Calculated properties

TM run on Sr3Ca5 in R-3m, (11-20) surface, 10.0 Å film (remark: doubtful) finished: average DOS within approximately ±0.2 eV of the Fermi level = 1.567 states/eV per atom
DFT (r2SCAN) run on Zr2Ta2Rh (110) surface in #139, 4.7 Å thick finished: work function φ = 4.15 eV
DFT-PBEsol run on BaCo2Si2 (101) surface in #139, 11.1 Å thick finished: work function φ = 4.12 eV
DFT-PBEsol run on MgCd3Se4 in #215 finished: K_0 = 51 GPa
DFT (r2SCAN) run on FeCo4Ni7 in P-1, (001) surface, 12.0 Å film finished: surface energy σ = 2.27 J m-2
PET-OMAD-S (machine-learned potential) run on HgGaSbTe in #160 finished: heat of formation = -0.13 eV per atom
HISS run on RhPd3Te6 in #146 (remark: doubtful: it relaxed to a cell whose proportions differ from the given one's by over 8%) finished: average DOS within approximately ±0.4 eV of the Fermi level = 0.410 states/eV per atom
DFT-PBEsol run on BaMg2Au2 in #139, Ag dopant on an Au site, sublattice concentration 1/10 finished: average DOS within approximately ±0.4 eV of the Fermi level = 0.514 states/eV per atom
MS-B86bl run on InGa2N2As in Imm2, (100) surface, 3.4 Å film finished: electron affinity χ = 3.74 eV
hybrid DFT (HSE06) run on LaZnSi in P-6m2, (11-20) surface, 4.2 Å film finished: calculated band gap E_g = 0.00 eV
DFT-PBEsol run on BaPtBiO6 in #149 finished: average DOS within approximately ±0.4 eV of the Fermi level = 0.601 states/eV per atom
SG4 run on PdAu2 (10-11) surface in #166, 3.7 Å thick (remark: doubtful: it includes the strain energy of another functional's geometry) finished: surface energy σ = 1.56 J m-2